Calculated properties

PBE gives Nb2LiKO6 (space group #160) a mean electron mass of 1.78 electron masses.
r2SCAN gives HfGeSi2O8 (space group #5) a mean electron mass of 0.58 electron masses.
PBE predicts that CuAuCl2 (space group #123) (remark: doubtful: the gap is so narrow that the bands may be inverted) has a mean electron mass of 0.32 electron masses.
WC gives Sn2WSiO8 (space group R3m) (at 0.5 GPa) a mean electron mass of 0.57 electron masses.
PBEsol gives Pb3CdSe2Te2 (space group R3m) (+2.25% shear strain between [11-20] and [1-100]) (remark: doubtful) a mean electron mass of 0.18 electron masses.
LDA predicts that InAsO4 (space group #63) has a mean electron mass of 0.29 electron masses.
optB88-vdW gives MoWS2Se2 (space group #187) a mean electron mass of 0.65 electron masses.
PBEsol predicts that ZrSiC2 (space group #160) (+0.8% [0001] uniaxial strain) has a mean electron mass of 0.49 electron masses.
optB88-vdW gives Al2Ga2PAs3 (space group #115) (+1% biaxial strain parallel to (001)) a mean electron mass of 0.10 electron masses.
PBE gives Zn2NBr (space group #62) ((100) biaxial strain, ε_∥ = +2.4%, ε_⊥ = 0) a mean electron mass of 0.21 electron masses.
PBE gives Cd2MgS3 (space group #186) (+1% biaxial strain parallel to (10-10)) a mean electron mass of 0.17 electron masses.
PBEsol+D3 gives KO3Br (space group #160) ((0001) biaxial strain, ε_∥ = -3%, ε_⊥ = 0) (remark: doubtful: it relaxed to a cell whose proportions differ from the given one's by over 8%) a mean electron mass of 0.47 electron masses.